When a neutral Ti vacancy in Ti2AlN (space group P63/mmc) (32-atom cell) is calculated with r²SCAN, the average outward displacement of the defect's nearest neighbors is 0.077 Å and the max. displacement of host atoms is 0.079 Å.

When a neutral vacant hafnium site (VHf) in Hf₂Ta₃C₅ (space group C2/m, monoclinic) (30 atoms/cell) is calculated with PBEsol, the average outward displacement of the defect's nearest neighbors is 0.056 Å and the max. displacement of host atoms is 0.092 Å.

When a neutral vacant germanium site (VGe) in GeSi₂N₄ (space group I4̄2d, tetragonal) (28 atoms/cell) is calculated with PBEsol, the average outward displacement of the defect's nearest neighbors is 0.086 Å and the max. displacement of host atoms is 0.139 Å.

When a neutral vacant germanium site (VGe) (next to 4 Ge) in Ge₃Si (space group Imm2, orthorhombic) (32 atoms/cell) is calculated with PBEsol, the average outward displacement of the defect's nearest neighbors is -0.308 Å and the max. displacement of host atoms is 0.584 Å.

We ran PBEsol on a neutral vacant tantalum site (VTa) (site 1 of 2) in LiAgTa₂O₆ (space group R3, rhombohedral) (40 atoms/cell) and found that its average outward displacement of the defect's nearest neighbors is 0.156 Å and its max. displacement of host atoms is 0.923 Å.

We ran PBE on a neutral vacant magnesium site (VMg) (6-fold site) in Mg₂TiSiO₆ (space group Cm, monoclinic) (30 atoms/cell) and found that its average outward displacement of the defect's nearest neighbors is 0.065 Å and its max. displacement of host atoms is 0.187 Å.

We ran PBEsol on a neutral vacant lithium site (VLi) (next to 8 Li) in Li₃Au (space group Fm3̄m, cubic) (32 atoms/cell) and found that its average outward displacement of the defect's nearest neighbors is -0.199 Å and its max. displacement of host atoms is 0.199 Å.

We ran PBE on a neutral zinc-on-tellurium antisite (ZnTe) in Zn₄S₂SeTe (space group Pm, monoclinic) (32 atoms/cell) and found that its average outward displacement of the defect's nearest neighbors is -0.113 Å and its max. displacement of host atoms is 0.707 Å.

When a neutral vacant lead site (VPb) in PbGeC₂ (space group P4̄m2, tetragonal) (32 atoms/cell) is calculated with PBEsol, the average outward displacement of the defect's nearest neighbors is -0.021 Å and the max. displacement of host atoms is 0.243 Å.

We ran PBE on a neutral vacant silicon site (VSi) in SiO₂ (space group P6₃22, hexagonal) (36 atoms/cell) and found that its average outward displacement of the defect's nearest neighbors is -0.005 Å and its max. displacement of host atoms is 0.224 Å.

When a neutral vacant aluminum site (VAl) (site 2 of 3) in InAl₃N₄ (space group Cm, monoclinic) (32 atoms/cell) is calculated with PBEsol, the average outward displacement of the defect's nearest neighbors is 0.281 Å and the max. displacement of host atoms is 0.343 Å.

When a neutral vacant hafnium site (VHf) in monoclinic HfO₂ (space group P2₁/c, monoclinic) (24 atoms/cell) is calculated with PBE, the average outward displacement of the defect's nearest neighbors is 0.188 Å and the max. displacement of host atoms is 0.329 Å.

When a neutral vacant oxygen site (VO) in PbGeO₃ (space group R3̄c, rhombohedral) (40 atoms/cell) is calculated with PBEsol, the average outward displacement of the defect's nearest neighbors is 0.041 Å and the max. displacement of host atoms is 0.246 Å.

We ran r²SCAN on a neutral vacant tantalum site (VTa) (8-fold site) in gamma-Ta₅Si₃ (32 atoms/cell) and found that its average outward displacement of the defect's nearest neighbors is -0.093 Å and its max. displacement of host atoms is 0.114 Å.

We ran PBE+D3(BJ) on a neutral vacant tungsten site (VW) in WMo₃S₈ (space group P6̄m2, hexagonal) (48 atoms/cell) and found that its average outward displacement of the defect's nearest neighbors is -0.003 Å and its max. displacement of host atoms is 0.077 Å.

When a neutral vacant oxygen site (VO) (next to 1 Si) in HfZrSiGeO₈ (space group I4̄m2, tetragonal) (36 atoms/cell) is calculated with PBEsol, the average outward displacement of the defect's nearest neighbors is -0.225 Å and the max. displacement of host atoms is 0.244 Å.

We ran PBE+D3(BJ) on a neutral S-on-Te antisite in In4TeSe2S (space group P3m1) (32-atom cell) and found that its average outward displacement of the defect's nearest neighbors is -0.076 Å and its max. displacement of host atoms is 0.076 Å.

When a neutral Sn vacancy (next to 6 Ag and 3 Sc) in ScAgSn (space group P31m) (27-atom cell) is calculated with r²SCAN, the average outward displacement of the defect's nearest neighbors is -0.315 Å and the max. displacement of host atoms is 0.560 Å.

We ran PBE on a neutral Si vacancy (site 4 of 7) in Ge5Si7 (space group P3m1) (48-atom cell) and found that its average outward displacement of the defect's nearest neighbors is -0.099 Å and its max. displacement of host atoms is 0.442 Å.

We ran PBE on a neutral vacant palladium site (VPd) in PdNiSi₂ (space group P2₁/m, monoclinic) (32 atoms/cell) and found that its average outward displacement of the defect's nearest neighbors is -0.093 Å and its max. displacement of host atoms is 0.231 Å.

When a neutral vacant hafnium site (VHf) in HfZrN₂ (space group P4/mmm, tetragonal) (32-atom supercell at +1% (001) epitaxial strain) is calculated with PBEsol, the average outward displacement of the defect's nearest neighbors is 0.078 Å and the max. displacement of host atoms is 0.082 Å.

We ran PBE on a neutral silicon-on-lead antisite (SiPb) in PbSiC₂ (space group R3m, rhombohedral) (28-atom supercell, -1% in-plane biaxial strain, (0001)-oriented in the ordered crystal's frame) and found that its average outward displacement of the defect's nearest neighbors is -0.280 Å and its max. displacement of host atoms is 0.320 Å.

We ran PBEsol on a neutral antimony-on-nickel antisite (SbNi) in NiSbSe₄ (space group P2/m, monoclinic) (24 atoms/cell) and found that its average outward displacement of the defect's nearest neighbors is 0.302 Å and its max. displacement of host atoms is 0.343 Å.

We ran PBEsol on a neutral monovacancy (VSb) in rhombohedral Sb (32 atoms/cell) and found that its average outward displacement of the defect's nearest neighbors is -0.063 Å and its max. displacement of host atoms is 0.205 Å.